Calculated properties

Calculations on an I-site vacancy (V_I) in alpha-beryllium diiodide with r2SCAN+rVV10 with HSE06 band edges yield a photoluminescence linewidth at 300 K for recombination of a valence-band hole with the defect in charge state 0 of 0.73 eV.
With r2SCAN with HSE06 band edges, we obtain for an Er substitutional on Li (Er_Li) in TaLi7O6 (R3) (3a position with (x, y, z) = (0, 0, 0)) (remark: further charges may be stable) a photoluminescence linewidth at 300 K for recombination of a valence-band hole with the defect in charge state +1 of 0.77 eV.
Calculations on a Br substitutional on S (Br_S) in IrPS (P213) with r2SCAN with HSE06 band edges (remark: further charges may be stable) yield a photoluminescence linewidth at 300 K for recombination of a valence-band hole with the defect in charge state 0 of 0.31 eV.
With r2SCAN+rVV10 with HSE06 band edges, we obtain for a F substitutional on Te (F_Te) in ScSbTe3 (Pnma) (4c site (0.49, 0.25, 0.62)) a photoluminescence linewidth at 300 K for recombination of a valence-band hole with the defect in charge state -1 of 0.31 eV.
With r2SCAN with HSE06 band edges, we obtain for a Mg substitutional on Al (Mg_Al) in beta-Al2Ca3N4 (remark: further charges may be stable) a free-to-bound emission linewidth at 300 K (electron capture in charge state 0) of 0.50 eV.
Calculations on antisite Mg on the Ti sublattice (Mg_Ti) in dimagnesium titanate (P4122) with r2SCAN with HSE06 band edges (remark: further charges may be stable) yield a free-to-bound emission linewidth at 300 K (electron capture in charge state -1) of 0.68 eV.
Calculations on a Ba-site vacancy (V_Ba) in Sr3BaF8 (Pm-3m) with r2SCAN with HSE06 band edges (remark: further charges may be stable) yield a free-to-bound emission linewidth at 300 K (electron capture in charge state -1) of 0.82 eV.
Calculations on an O-site vacancy (V_O) in dibarium trisilicate (P21/c) (atomic position 4e: 0.23, 0.23, 0.48) with r2SCAN with HSE06 band edges (remark: further charges may be stable) yield a free-to-bound emission linewidth at 300 K (electron capture in charge state +1) of 0.78 eV.